Simulation summary

O in-diffusion at Co/Si-terminated CoSi2(110), 1.2 O atoms/nm², from the lowest-energy site within 2.15 Å below the surface to the lowest-energy site at a depth of 2.15–4.3 Å
functional: r2SCAN+rVV10 on rescaled rev-vdW-DF2 geometries
remark: not checked against measurements; not the effective barrier, as the route passes a lower minimum that would trap the atom
transition-state energy relative to the initial state, excluding zero-point energy: 0.75 eV